Calculated properties

Within DFT (r2SCAN), Ni3Si (space group Fm-3m) is found to have a calculated Eg of 0.00 eV. Experimentally, Ni3Si (Pm-3m) has a band gap of 0 eV (metallic, no gap).
Within DFT (r2SCAN), AgPd2O4 (space group C2/m) is found to have a calculated Eg of 0.00 eV.
Li3NdBi2 (space group P-3m1, #164) was studied in hybrid DFT (HSE06) (remark: 4f levels left out), where its calculated Eg equals 0.00 eV.
Within hybrid DFT (HSE06), Rb2SnAs2S6 (space group P-3, #147) is found to have a calculated Eg of 1.72 eV.
Within hybrid DFT (HSE06), Sr2NiPd4Ge3 (space group P-4m2) is found to have a calculated Eg of 0.00 eV.
Within hybrid DFT (HSE06), C18H26CuN4O8S2 (space group P-1, #2) is found to have a calculated Eg of 3.03 eV.
Within hybrid DFT (HSE06), Cs3Ce3PaSe8 (space group R-3m, #166) is found to have a calculated Eg of 1.95 eV.
Within hybrid DFT (HSE06), PbAlRuO6 (space group P-31c, #163) is found to have a calculated Eg of 1.88 eV.